First-principles data

[RPBE on r2SCAN geometries] bare germanium (100) with p(2×2) dimer buckling, one impact of a neutral 50 eV Ar atom, incident at 0° to the surface normal, trajectory 0.78 Å and 1.28 Å from two Ge atoms at depths of 3.0 Å and 4.4 Å below the top respectively, 0 K slab, snapshot at peak projectile force (remark: not checked against measurements; one trajectory, not a mean): E_pot − E_pot(slab at rest, projectile at ∞) = 24.52 eV
[RPBE on r2SCAN geometries] β-Si3N4(0001) with 6.0 NH2 and 6.0 NH per nm², after adding 2.7 HCl per nm², one impact of a neutral 50 eV Ar atom, incident along the normal, on a line that passes 1.67 Å from Cl 1.9 Å above the top and 1.51 Å from H 0.5 Å above the top, slab at 0 K, at the moment of the greatest force on the projectile (remark: not checked against measurements; one trajectory, not a mean): E_pot − E_pot(slab at rest, projectile at ∞) = 13.30 eV
[DFT (r2SCAN)] ML WSe2, one impact of a neutral 25 eV Xe atom, at normal incidence, lateral offsets 0.51 Å from Se at the top and 1.48 Å from W 1.7 Å down from the top, surface at 0 K, at F_max on the projectile (remark: not checked against measurements; one trajectory, not a mean): E_pot − E_pot(slab at rest, projectile at ∞) = 11.11 eV
[PBEsol on r2SCAN geometries] α-quartz SiO2(0001) with 9.7 geminal silanols per nm², after 9.7 exchanges per nm² of OH for F, one impact of a neutral 25 eV Ar atom, incident along the normal, aimed at a point 0.1 Å from the highest Si atom, on a line that passes 0.91 Å from F 1.3 Å above the top and 0.10 Å from Si at the top, slab at 0 K, at the moment of the greatest force on the projectile (remark: not checked against measurements; one trajectory, not a mean): E_pot − E_pot(slab at rest, projectile at ∞) = 6.41 eV
[r2SCAN+rVV10 on r2SCAN geometries] Si(100)-(2×1), with one F on each dimer atom, one impact of a neutral 75 eV Ar atom, incident along the normal, on a line that passes 1.31 Å from Si 2.5 Å below the top and 0.63 Å from Si 3.9 Å below the top, slab at 0 K, at the moment of the greatest force on the projectile (remark: not checked against measurements; one trajectory, not a mean): E_pot − E_pot(slab at rest, projectile at ∞) = 32.75 eV
[RPBE on r2SCAN geometries] bare Cu(100), one impact of a neutral 25 eV Ar atom, incident along the normal, on a line that passes 0.95 Å from Cu at the top and 1.75 Å from Cu at the top, slab at 0 K, at the moment of the greatest force on the projectile (remark: not checked against measurements; one trajectory, not a mean): E_pot − E_pot(slab at rest, projectile at ∞) = 13.10 eV
[DFT (r2SCAN)] mixed NH2/NH3-terminated AlN(0001), 3:1 NH2:NH3 over the top Al atoms, one impact of a neutral 25 eV Ar atom, incidence along the normal, impact parameter b = 0.75 Å to H at height 0.6 Å above the top and b = 0.90 Å to H at height 0.5 Å above the top, aimed 0.1 Å from the highest Al atom, slab at 0 K, at maximum projectile force (remark: not checked against measurements; one trajectory, not a mean): E_pot − E_pot(slab at rest, projectile at ∞) = 8.46 eV
[DFT (r2SCAN)] amorphous InGaZnO4 (bare surface), one impact of a neutral 35 eV Ar atom, normal incidence, impact line 0.86 Å from an O atom 2.0 Å below the top and 1.02 Å from a Zn atom 2.0 Å below the top, slab at 0 K, at peak force on the projectile (remark: not checked against measurements; one trajectory, not a mean; a learned potential made the glass): E_pot − E_pot(slab at rest, projectile at ∞) = 19.07 eV
[PBEsol on r2SCAN geometries] amorphous Al2O3 (bare surface), one impact of a neutral 15 eV Ar atom, incident along the normal, aimed at a point 0.1 Å from the highest Al atom, on a line that passes 0.10 Å from Al 0.5 Å below the top and 1.69 Å from O at the top, slab at 0 K, at the moment of the greatest force on the projectile (remark: not checked against measurements; one trajectory, not a mean; a learned potential made the glass): E_pot − E_pot(slab at rest, projectile at ∞) = 8.12 eV
[RPBE on r2SCAN geometries] ML WS2, one impact of a neutral 15 eV Ar atom, incident along the surface normal, impact point 0.1 Å from the centre of the widest gap among the topmost atoms, path 1.73 Å from one top S and 1.87 Å from another top S, substrate at 0 K, snapshot at maximum force on the projectile (remark: not checked against measurements; one trajectory, not a mean): E_pot − E_pot(slab at rest, projectile at ∞) = 9.09 eV
[r2SCAN+rVV10 on r2SCAN geometries] monoclinic HfO2(-111) hydroxylated with 2.3 nm⁻² terminal and 2.3 nm⁻² bridging OH, then with 3.1 nm⁻² of the OH exchanged for Cl, one impact of a neutral 25 eV Ar atom, normal incidence, impact line 0.33 Å from a Hf atom 1.4 Å below the top and 1.66 Å from an O atom 0.9 Å below the top, slab at 0 K, at peak force on the projectile (remark: not checked against measurements; one trajectory, not a mean): E_pot − E_pot(slab at rest, projectile at ∞) = 20.37 eV
[r2SCAN+rVV10 on r2SCAN geometries] pristine (100) facet of TiN, one impact of a neutral 25 eV F atom, at normal incidence, lateral offsets 1.08 Å from N at the top and 1.12 Å from Ti 0.2 Å down from the top, surface at 0 K, at F_max on the projectile (remark: not checked against measurements; one trajectory, not a mean): E_pot − E_pot(slab at rest, projectile at ∞) = 10.95 eV
[PBEsol on r2SCAN geometries] initially bare W(110), after adding 14.2 O per nm², one impact of a neutral 15 eV Ar atom, incident along the normal, on a line that passes 1.43 Å from O 1.2 Å above the top and 1.75 Å from O 1.2 Å above the top, slab at 0 K, at the moment of the greatest force on the projectile (remark: not checked against measurements; one trajectory, not a mean): E_pot − E_pot(slab at rest, projectile at ∞) = 10.81 eV
[PBEsol on r2SCAN geometries] Cl-terminated Si0.5Ge0.5(100)-(2×1) (one Cl per dimer atom), one impact of a neutral 15 eV Ar atom, normal incidence, aimed at a point 0.1 Å from the middle of the widest gap between the top atoms, trajectory passing 1.85 Å from a Ge atom 1.2 Å below the top and 0.23 Å from a Ge atom 2.5 Å below the top, slab at 0 K, at peak force on the projectile (remark: not checked against measurements; one trajectory, not a mean): E_pot − E_pot(slab at rest, projectile at ∞) = 10.32 eV
[RPBE on r2SCAN geometries] pristine (100) facet of MgO, one impact of a neutral 25 eV H atom, incident along the normal, on a line that passes 1.09 Å from O at the top and 1.11 Å from Mg at the top, slab at 0 K, at the moment of the greatest force on the projectile (remark: not checked against measurements; one trajectory, not a mean): E_pot − E_pot(slab at rest, projectile at ∞) = 16.83 eV
[RPBE on r2SCAN geometries] monolayer of MoS2, one impact of a neutral 25 eV Ar atom, incident along the normal, aimed at a point 0.1 Å from the highest atom, which is S, on a line that passes 0.10 Å from S at the top and 1.73 Å from Mo 1.6 Å below the top, slab at 0 K, at the moment of the greatest force on the projectile (remark: not checked against measurements; one trajectory, not a mean): E_pot − E_pot(slab at rest, projectile at ∞) = 12.88 eV